According to MACE-MPA-0 (machine-learned potential), MgLaRu in P-62m has a C44 of 34.79 GPa, a Poisson's ratio (Voigt–Reuss–Hill average) of 0.388, a longitudinal acoustic velocity (polycrystalline average) of 3.843 km/s, a transverse wave speed cT in a polycrystalline solid of 1.643 km/s and a θD^el of 196.7 K.
At the MACE-MPA-0 (machine-learned potential) level, a neutral missing nickel atom (next to 4 B, 4 Fe and 7 Ni) in monoclinic FeNi3B2 in No. 5 (supercell size: 36 atoms, reference: pure elements) shows a defect formation enthalpy ΔHf of 1.63 eV.
According to r²SCAN+D3(BJ)-ATM, the tetragonal TiPd2Sn (100) surface in No. 139 (8.5 Å thick) has a surface energy γ of 1.80 J/m².
According to r2SCAN, rhombohedral Mn3C2 in No. 167 has an atomic volume of 9.6 Å³/atom.